Computed values

Compound; Theory; Result
insertion of Al(SiH₃) into the H₃Si–SiH₂Cl bond; MP2 (Psi4, basis: jun-cc-pV(Q+d)Z); insertion barrier -2.78 kJ/mol
Ga for Si in plane 5 (site 3, with 4 Si as neighbours) at a contact of amorphous Ti0.50Si0.50 on Si, wide sample 3; HSE06 + SOC; "segregation energy from the bulk -0.94 eV; shift of the electron barrier 0.450 eV"
Ru (10-11) grain boundary with P at interstitial site 1; LDA (VASP, on a learned potential's structure, mesh ang: 32); "segregation energy per defect -0.1 eV; boundary energy 0.53 J/m²"
O/Co(0001) system after a total O₂ exposure of 1.4 L at T = 350 K; kinetic Monte Carlo on BEEF-vdW (VASP); oxygen coverage 0.27 ML
copper Σ11(332) boundary hosting oxygen in interstitial void no. 1; r2SCAN; "segregation energy per defect -1.01 eV; boundary energy 0.25 J/m²; excess volume 0.326 Å; specific resistance 0.49 fΩ m²"
Σ27(115) CSL boundary in copper with interstice 1 occupied by S and the host atom at the large-volume site replaced by C; r²SCAN (CP2K, on a learned potential's structure, mesh ang: 28, transmission mesh ang: 130); specific resistance 0.915 fΩ m²
Si⁰–Si²⁺–O migration pathway for boron at the interface of (001)-oriented silicon with SiO₂ (model B, entry 20: Si–Si = 2.36 Å, Si–O–Si = 142°); HSE06 (VASP, on relaxed structures, arrangements: 3); formation energy relative to the atom in crystalline Si 2.79 eV
Ga for Si in the film (site 1, with 2 Ge and 2 Si as neighbours) at a contact of amorphous Ti0.50(Si,Ge)0.50 on Si0.5Ge0.5, sample 11; a tunnelling model on r²SCAN (our DFT code, on VASP's structure); log10 of the contact resistivity in Ω cm² -9.25
Sb_Si in the film at the a-Ti₀.₅₀Si₀.₅₀/Si interface (sample 7, site 1, neighbors: 3 Ti, 2 Si); r2SCAN; "volume added by the dopant 6.85 Å³; energy left once the dopant is taken out 0.0015 eV; volume change left once the dopant is taken out, in size 0.038 Å³"
S-for-Si substitution at plane 5, site 8 (4-fold coordinated by Si) in wide sample 1 of the a-Ti₀.₅₀Si₀.₅₀-on-Si contact; HSE06 + SOC; "segregation energy from the bulk -0.26 eV; shift of the electron barrier -0.356 eV"
fluorine diffusion via the Si⁰–Si²⁺–O pathway at the SiO₂/Si(001) interface (model B, entry 22, d(Si–Si) = 2.35 Å, ∠Si–O–Si = 142°, charge q = -1); HSE06 (CP2K, on relaxed structures, mesh: 1); migration barrier 1.59 eV
Ru (11-24) grain boundary with substitutional C at the tight site; r²SCAN (our DFT code, on a learned potential's structure, cutoff ev: 500, lead ang: 26, mesh ang: 30, transmission mesh ang: 130); specific resistance 0.693 fΩ m²